DFT results

According to PET-OMat-S (machine-learned potential), Cs1 K1 Li1 Sb1 in #160 has a Voigt–Reuss–Hill shear modulus of 3.50 GPa, a Hill Young's modulus EH of 8.88 GPa, an elastic stiffness c11 of 21.07 GPa, an elastic stiffness c12 of 8.02 GPa, an elastic stiffness c13 of 4.11 GPa and an elastic stiffness c33 of 3.98 GPa.

According to DFT-LDA, Al1 La1 Li2 O4 in #121 has a Voigt–Reuss–Hill shear modulus of 59.12 GPa, a Hill Young's modulus EH of 154.8 GPa, an elastic stiffness c11 of 262.0 GPa, an elastic stiffness c12 of 87.53 GPa and an elastic stiffness c13 of 92.70 GPa.

According to PET-OMat-S (machine-learned potential), Ag1 Cd1 Cu1 S1 Sn1 Te3 in #1 has a Voigt–Reuss–Hill shear modulus of 15.52 GPa, a Hill Young's modulus EH of 41.54 GPa, a highest phonon frequency at q = 0 for the cell used in the calculation of 275.8 cm^-1, a ΔE_mix vs. Cm Ag2CdSnSTe3 and Cm Cu2CdSnSTe3 of -1.930 meV/atom, a Voigt-Reuss-Hill Poisson ratio ν_VRH of 0.338 and a longitudinal acoustic velocity (polycrystalline average) of 3.362 km/s.

According to PET-OMat-S (machine-learned potential), Cr1 Ru5 in #65 has a Voigt–Reuss–Hill shear modulus of 133.1 GPa, a Hill Young's modulus EH of 342.7 GPa, a Voigt-Reuss-Hill Poisson ratio ν_VRH of 0.288, a longitudinal acoustic velocity (polycrystalline average) of 6.258 km/s, a shear sound speed (polycrystalline) of 3.417 km/s and a Debye temperature from elastic wave velocities of 476.1 K.

According to SevenNet-l3i5 (machine-learned potential), Ni1 Pd1 V4 in #65 has a Voigt–Reuss–Hill shear modulus of 36.16 GPa, a Hill Young's modulus EH of 101.8 GPa, a Voigt-Reuss-Hill Poisson ratio ν_VRH of 0.407, a longitudinal acoustic velocity (polycrystalline average) of 5.479 km/s, a shear sound speed (polycrystalline) of 2.169 km/s and a Debye temperature from elastic wave velocities of 309.0 K.

According to MACE-MPA-0 (machine-learned potential), Ga1 Li1 Ni1 Sr1 in #160 has a Voigt–Reuss–Hill shear modulus of 18.28 GPa, a Hill Young's modulus EH of 47.46 GPa, an elastic stiffness c11 of 87.39 GPa, an elastic stiffness c12 of 39.22 GPa, an elastic stiffness c13 of 16.44 GPa and an elastic stiffness c33 of 53.21 GPa.

At the PET-OMat-S (machine-learned potential) level, Mg1 Se4 Zn3 in #6 shows a Voigt–Reuss–Hill shear modulus of 23.08 GPa, a Hill Young's modulus EH of 60.40 GPa, a Voigt-Reuss-Hill Poisson ratio ν_VRH of 0.309, a longitudinal acoustic velocity (polycrystalline average) of 4.280 km/s, a shear sound speed (polycrystalline) of 2.252 km/s and a Debye temperature from elastic wave velocities of 258.3 K.

According to MACE-MPA-0 (machine-learned potential), In2 Ni3 Sb1 in #191 has a Voigt–Reuss–Hill shear modulus of 43.83 GPa, a Hill Young's modulus EH of 115.0 GPa, an elastic stiffness c11 of 163.6 GPa, an elastic stiffness c12 of 80.20 GPa, an elastic stiffness c13 of 60.72 GPa and an elastic stiffness c33 of 189.8 GPa.

According to PET-OMat-S (machine-learned potential), Al3 As2 P1 in #36 has a Voigt–Reuss–Hill shear modulus of 42.16 GPa, a Hill Young's modulus EH of 105.7 GPa, a Voigt-Reuss-Hill Poisson ratio ν_VRH of 0.253, an estimated Vickers hardness (empirical correlation) of 6.366 GPa, a longitudinal acoustic velocity (polycrystalline average) of 6.307 km/s and a shear sound speed (polycrystalline) of 3.625 km/s.

At the BLYP level, Au1 Br1 Ca2 O2 in #166 shows a Voigt–Reuss–Hill shear modulus of 22.08 GPa, a Hill Young's modulus EH of 58.61 GPa, an elastic stiffness c11 of 92.58 GPa, an elastic stiffness c12 of 45.06 GPa and an elastic stiffness c13 of 32.42 GPa.

At the PET-MAD-S 1.6+D3(BJ) (machine-learned potential) level, S2 Sb4 Se3 Te1 in #6 shows a Voigt–Reuss–Hill shear modulus of 15.01 GPa, a Hill Young's modulus EH of 36.96 GPa, a highest phonon frequency at q = 0 for the cell used in the calculation of 235.9 cm^-1, a ΔE_mix vs. R-3m Sb2STe2 and R-3m Sb2SSe2 of 1.876 meV/atom and a Voigt-Reuss-Hill Poisson ratio ν_VRH of 0.231.

According to PET-OMat-S (machine-learned potential), Hf1 Nb1 Si1 in #46 has a Voigt–Reuss–Hill shear modulus of 91.67 GPa, a Hill Young's modulus EH of 230.3 GPa, a Voigt-Reuss-Hill Poisson ratio ν_VRH of 0.256, a longitudinal acoustic velocity (polycrystalline average) of 5.431 km/s, a shear sound speed (polycrystalline) of 3.110 km/s and a Debye temperature from elastic wave velocities of 396.3 K.

According to DFT (PBEsol), Al2 Ga2 N3 P1 in #35 has a Voigt–Reuss–Hill shear modulus of 82.64 GPa, a Hill Young's modulus EH of 209.6 GPa, a Voigt-Reuss-Hill Poisson ratio ν_VRH of 0.268, an estimated Vickers hardness (empirical correlation) of 12.48 GPa and a longitudinal acoustic velocity (polycrystalline average) of 7.819 km/s.

According to DFT (PBEsol), B2 Ba1 O6 Yb1 in #148 has a Voigt–Reuss–Hill shear modulus of 27.84 GPa, a Hill Young's modulus EH of 74.62 GPa, an elastic stiffness c11 of 156.6 GPa, an elastic stiffness c12 of 66.08 GPa, an elastic stiffness c13 of 61.10 GPa and an elastic stiffness c33 of 73.04 GPa.

According to optPBE-vdW, In4P3Sb in R3m has a Voigt–Reuss–Hill shear modulus of 23.69 GPa, a Hill Young's modulus EH of 61.25 GPa, an elastic stiffness c11 of 84.81 GPa, an elastic stiffness c12 of 34.14 GPa, an elastic stiffness c13 of 27.40 GPa and an elastic stiffness c33 of 95.41 GPa.

According to DFT (PBEsol), SrMg2Bi2 in P-3m1 has a Voigt–Reuss–Hill shear modulus of 23.65 GPa, a Hill Young's modulus EH of 58.36 GPa, an elastic stiffness c11 of 70.30 GPa, an elastic stiffness c12 of 23.33 GPa and an elastic stiffness c13 of 20.48 GPa.

At the DFT (PBEsol) level, RbCdAlBr6 in P312 shows a Voigt–Reuss–Hill shear modulus of 6.02 GPa, a Hill Young's modulus EH of 15.95 GPa, an elastic stiffness c11 of 32.20 GPa, an elastic stiffness c12 of 16.30 GPa and an elastic stiffness c13 of 9.93 GPa.

At the DFT (PBEsol) level, K2 Pb1 Sb2 Sn1 in #156 shows a Voigt–Reuss–Hill shear modulus of 12.47 GPa, a Hill Young's modulus EH of 31.41 GPa, an elastic stiffness c11 of 42.82 GPa, an elastic stiffness c12 of 15.57 GPa and an elastic stiffness c13 of 13.92 GPa.

At the DFT (PBEsol) level, C1 N3 Nb1 V3 in #156 shows a Voigt–Reuss–Hill shear modulus of 215.2 GPa, a Hill Young's modulus EH of 530.7 GPa, an elastic stiffness c11 of 575.7 GPa, an elastic stiffness c12 of 218.7 GPa, an elastic stiffness c13 of 138.5 GPa and an elastic stiffness c33 of 863.4 GPa.

At the SevenNet-0 (machine-learned potential) level, Al2 Bi1 Ga2 P3 in #156 shows a Voigt–Reuss–Hill shear modulus of 20.15 GPa, a Hill Young's modulus EH of 54.54 GPa, an elastic stiffness c11 of 88.04 GPa, an elastic stiffness c12 of 45.37 GPa, an elastic stiffness c13 of 44.76 GPa and an elastic stiffness c33 of 114.7 GPa.

According to PET-OMAD-S+D3(BJ) (machine-learned potential), Hf1 S2 Se4 Sn2 in #156 has a Voigt–Reuss–Hill shear modulus of 24.75 GPa, a Hill Young's modulus EH of 62.37 GPa, an elastic stiffness c11 of 117.2 GPa, an elastic stiffness c12 of 32.49 GPa, an elastic stiffness c13 of 22.04 GPa and an elastic stiffness c33 of 45.95 GPa.

According to PET-OMat-S (machine-learned potential), Ga3 Mg1 Zn2 in #65 has a Voigt–Reuss–Hill shear modulus of 5.05 GPa, a Hill Young's modulus EH of 14.67 GPa, a Voigt-Reuss-Hill Poisson ratio ν_VRH of 0.453, a longitudinal acoustic velocity (polycrystalline average) of 3.203 km/s, a shear sound speed (polycrystalline) of 0.938 km/s and a Debye temperature from elastic wave velocities of 122.5 K.

At the PET-OMAD-S (machine-learned potential) level, MgPbHg2S4 in I-42m shows a Voigt–Reuss–Hill shear modulus of 6.98 GPa, a Hill Young's modulus EH of 20.05 GPa, an elastic stiffness c11 of 63.25 GPa, an elastic stiffness c12 of 51.40 GPa, an elastic stiffness c13 of 46.09 GPa and an elastic stiffness c33 of 55.41 GPa.

At the DFT (PBEsol) level, CdZn3Se3Te in P3m1 shows a Voigt–Reuss–Hill shear modulus of 21.07 GPa, a Hill Young's modulus EH of 56.09 GPa, an elastic stiffness c11 of 81.99 GPa, an elastic stiffness c12 of 42.04 GPa, an elastic stiffness c13 of 35.25 GPa and an elastic stiffness c33 of 110.3 GPa.